First-principles data

1. HfTi2NiSi4 (Pm): PET-OMat-S (machine-learned potential) formation energy -0.51 eV/atom
2. Ta₃CN₂ (R32): r2SCAN formation energy -1.02 eV/atom
3. Bi₃SbTe₆ (Cm): PET-OMAD-S+D3(BJ) (machine-learned potential) formation energy -0.19 eV/atom
4. alpha-GeSe (Pnma), freestanding sheet, 1 layer thick: PET-OMat-S (machine-learned potential) (remark: doubtful: it includes the strain energy of another functional's geometry) formation energy -0.21 eV/atom
5. Mg₃Bi (Pm3̄m): PBEsol+D3(BJ) (remark: doubtful: it includes the strain energy of another functional's geometry) formation energy -0.15 eV/atom
6. Ag3Pt (Pm-3m): PBE formation energy 0.01 eV/atom
7. SnGeSi₂O₈ (Pm): r2SCAN formation energy -2.30 eV/atom
8. TiSnP2N6 (Imm2): r2SCAN formation energy -0.52 eV/atom
9. HfNbZr₄Ti₂Si₈ (Pm): LAK (remark: doubtful: it includes the strain energy of another functional's geometry) formation energy -0.79 eV/atom
10. Sr₂ZrTiO₆ (P4mm): PBE formation energy -3.22 eV/atom
11. SrHfNi2Bi2 (R3m): SevenNet-l3i5 (machine-learned potential) formation energy -0.43 eV/atom
12. ordered InP₀.₇₅As₀.₂₅ (Cm): PBEsol formation energy -0.21 eV/atom
13. AuInSn₂ (P6̄m2): r2SCAN formation energy -0.02 eV/atom
14. MoSi2-type Hf₂Cu (I4/mmm): SevenNet-l3i5 (machine-learned potential) formation energy -0.17 eV/atom
15. GeSi5 (C2/m): LDA formation energy 0.00 eV/atom
16. chalcopyrite AgGaSe₂: LDA (remark: doubtful: it includes the strain energy of another functional's geometry) formation energy -0.39 eV/atom; vs experiment: formation enthalpy = -239.4 kJ/mol, or -0.6203 eV/atom (298 K, EMF)
17. SrCaSn₂O₆ (Fm3̄m): SevenNet-l3i5 (machine-learned potential) formation energy -2.12 eV/atom
18. MoSi (P2₁3): optB86b-vdW (remark: doubtful: it includes the strain energy of another functional's geometry) formation energy -0.34 eV/atom
19. BeGeAs₂ (R3m): PET-OMAD-S (machine-learned potential) formation energy -0.12 eV/atom
20. MgCdZn₂S₄ (Cm): LDA formation energy -0.97 eV/atom
21. InGaAl₂P₃As (Pm): PET-OMat-S+D3(BJ) (machine-learned potential) formation energy -0.39 eV/atom
22. Hf₄CN₃ (R3̄m): revPBE (remark: doubtful: it includes the strain energy of another functional's geometry) formation energy -1.57 eV/atom
23. Be₂Zn₃O₅ (Imm2): PBEsol formation energy -1.95 eV/atom
24. Ca₃GeS (Imma): PBEsol formation energy -1.13 eV/atom